Simulation summary

Ge4SSeTe2 in Pm was studied in r2SCAN+rVV10, where its harmonic average of the effective mass of holes over crystal directions equals 0.956 m_e. Sr2HgO2Br2 in C2/m was studied in r2SCAN+D3(BJ) (remark: doubtful), where its harmonic average of the effective mass of holes over crystal directions equals 2.757 m_e. Sr3BiBr3 in Pm-3m was studied in PBEsol, where its harmonic average of the effective mass of holes over crystal directions equals 0.267 m_e, its Voigt–Reuss–Hill shear modulus equals 16.72 GPa, its E_VRH equals 41.67 GPa, its C11 equals 68.52 GPa and its C12 equals 6.74 GPa. CdMg2S2O in Cm was studied in HSE06, where its harmonic average of the effective mass of holes over crystal directions equals 0.565 m_e. AgMg2GaTe4 in I-42m was studied in r²SCAN, where its harmonic average of the effective mass of holes over crystal directions equals 0.394 m_e. Within TASK, B5P3AsSb in R3m is found to have a harmonic average of the effective mass of holes over crystal directions of 0.284 m_e. K2SrI4 in C2/m was studied in SCAN (remark: doubtful), where its harmonic average of the effective mass of holes over crystal directions equals 1.923 m_e. Zr3TiF8 in R3m was studied in rVV10, where its harmonic average of the effective mass of holes over crystal directions equals 1.194 m_e, its Voigt–Reuss–Hill shear modulus equals 37.56 GPa, its E_VRH equals 92.28 GPa, its C11 equals 222.3 GPa, its C12 equals 42.30 GPa and its C13 equals 19.71 GPa. Within TM, ZrRuBr6 in P31m (remark: doubtful) is found to have a harmonic average of the effective mass of holes over crystal directions of 7.416 m_e. Within rMS-RPBEl, La3AgO6 in P2/m is found to have a harmonic average of the effective mass of holes over crystal directions of 2.356 m_e. Na2Al2STeSe2 in C2 was studied in vdW-DF-cx, where its harmonic average of the effective mass of holes over crystal directions equals 1.462 m_e. Mg3Se2Te in Imm2 was studied in PBEsol, where its harmonic average of the effective mass of holes over crystal directions equals 0.723 m_e, its Voigt–Reuss–Hill shear modulus equals 13.79 GPa, its E_VRH equals 37.39 GPa, its Voigt-Reuss-Hill Poisson ratio ν_VRH equals 0.356 and its longitudinal wave velocity of the polycrystalline aggregate equals 4.198 km/s. Within PBEsol, CsTaOI3Br in P1 is found to have a harmonic average of the effective mass of holes over crystal directions of 0.758 m_e. RbKLaYO4 in P2/m was studied in r²SCAN, where its harmonic average of the effective mass of holes over crystal directions equals 1.237 m_e, its highest Γ-point phonon frequency of the simulation cell equals 483.8 cm^-1 and its K2LaYO4–Rb2LaYO4 mixing energy (P2/m endmembers as reference) equals 0.129 meV/atom. AgZn2AlSe4 in I-42m was studied in r²SCAN, where its harmonic average of the effective mass of holes over crystal directions equals 0.399 m_e. Sb2O2S in Pnnm was studied in r2SCAN+D3(BJ)-ATM, where its harmonic average of the effective mass of holes over crystal directions equals 0.619 m_e and its highest Γ-point phonon frequency of the simulation cell equals 633.0 cm^-1.